rev-vdW-DF2 gives MoO<sub>2</sub>F<sub>2</sub>_ads + SiH<sub>3</sub>_ads → MoO<sub>2</sub>F_ads + SiH<sub>3</sub>F_ads over Mo(110) (remark: this method puts whole depositions too far uphill) a reaction energy for separately adsorbed reactants and products of -0.45 eV.